Computed values

1. MoTeSe(10-11) surface (space group P-6m2, hexagonal): r2SCAN+rVV10 (remark: may be polar) surface energy γ 1.00 J m⁻²
2. YAg4Sc3S8(02-21) surface (space group P3m1, trigonal): r2SCAN meta-GGA surface energy γ 0.42 J m⁻²
3. CaMnPt6Al2(114) surface (space group I4/mmm, tetragonal): r2SCAN meta-GGA surface energy γ 1.42 J m⁻²
4. NaBaCuSe2 (space group Fddd), (013) surface: r2SCAN meta-GGA surface energy γ 0.26 J m⁻²
5. Sc5Os4Ga(100) surface (space group Cmmm, orthorhombic): r2SCAN meta-GGA surface energy γ 2.03 J m⁻²
6. Na3RhAu2Sn3 (space group P-62m), (21-31) surface: r2SCAN meta-GGA surface energy γ 0.67 J m⁻²
7. Zr2GaSi3(100) surface (space group Pmma, orthorhombic): r2SCAN meta-GGA surface energy γ 1.65 J m⁻²
8. VGaAl2 (space group I-4m2), (110) surface: r2SCAN+rVV10 surface energy γ 2.00 J m⁻²
9. Ta4CN3(20-21) surface (space group P-6m2, hexagonal): r2SCAN meta-GGA surface energy γ 3.01 J m⁻²
10. ZrTe3 (space group C2/m), (100) surface: r2SCAN+D4 surface energy γ 0.13 J m⁻²
11. Ru2VGa(110) surface (space group Fm-3m, cubic): r2SCAN+rVV10 surface energy γ 2.98 J m⁻²
12. TcIn26P26Se(311) surface (space group F-43m, cubic): r2SCAN+rVV10 surface energy γ 1.02 J m⁻²
13. BAsO3 (space group R3c), (0001) surface: r2SCAN meta-GGA (remark: may be polar) surface energy γ 0.32 J m⁻²
14. B3AsP2(11-20) surface (space group P3m1, trigonal): r2SCAN meta-GGA surface energy γ 1.49 J m⁻²
15. In2SbAs(001) surface (space group I-42d, tetragonal): r2SCAN+rVV10 surface energy γ 0.75 J m⁻²
16. Na4CuSc2In3ZrS12(001) surface (space group C2/m, monoclinic): r2SCAN+rVV10 surface energy γ 0.41 J m⁻²
17. FeRuP(30-32) surface (space group P-62m, hexagonal): r2SCAN meta-GGA surface energy γ 1.80 J m⁻²
18. thallium indium sulfide-II(10-17) surface: r2SCAN+rVV10 surface energy γ 0.43 J m⁻²
19. NaLiMgSn2Se4(10-14) surface (space group R3m, rhombohedral): r2SCAN+rVV10 surface energy γ 0.45 J m⁻²
20. LuPd7(100) surface (space group Fm-3m, cubic): r2SCAN meta-GGA surface energy γ 1.69 J m⁻²
21. LaDyAl2O6 (space group Pmn21), (111) surface: r2SCAN meta-GGA surface energy γ 1.70 J m⁻²
22. Gd4IrTe3(0001) surface (space group R-3m, rhombohedral): r2SCAN+rVV10 surface energy γ 0.81 J m⁻²
23. CaNiGe3(100) surface (space group I4mm, tetragonal), non-spin-polarized: r2SCAN meta-GGA surface energy γ 0.81 J m⁻²
24. Hf2Ta4Os2Rh5Sb5Te2(30-1) surface (space group C2, monoclinic): r2SCAN meta-GGA surface energy γ 1.66 J m⁻²
25. LiZnBe3AsTe3 (space group P3m1), (11-21) surface: r2SCAN meta-GGA surface energy γ 0.43 J m⁻²
26. Zn3V2O8 (space group Cmce), (010) surface: r2SCAN meta-GGA surface energy γ 0.75 J m⁻²
27. TiAl7(110) surface (space group Fm-3m, cubic): r2SCAN meta-GGA surface energy γ 1.11 J m⁻²
28. Li3Bi3Te2O12(110) surface (space group Ia-3d, cubic): r2SCAN meta-GGA (remark: perhaps lowered by a distortion) surface energy γ 1.45 J m⁻²
29. HoErWB6 (space group P6mm), (10-13) surface: r2SCAN+rVV10 surface energy γ 2.45 J m⁻²
30. Na3Ti8N12(10-12) surface (space group P-3m1, trigonal): r2SCAN meta-GGA surface energy γ 1.14 J m⁻²
31. LaAl2Ge2 (space group P-3m1), (01-11) surface: r2SCAN meta-GGA surface energy γ 0.73 J m⁻²
32. PdCuSb2 (space group P-3m1), (10-12) surface: r2SCAN meta-GGA surface energy γ 0.72 J m⁻²